1. MoNi (#51), lattice parameters set to MoRh values: r²SCAN electronic density of states near the Fermi level (within about 0.2 eV) 0.973 states/eV per atom
2. TaNi₅ (#189), uniaxially strained by -3% along [0001]: OFR2 (remark: doubtful: the average over energy may be far from the value at the Fermi level itself, and can even change the other way) electronic density of states near the Fermi level (within about 0.2 eV) 0.740 states/eV per atom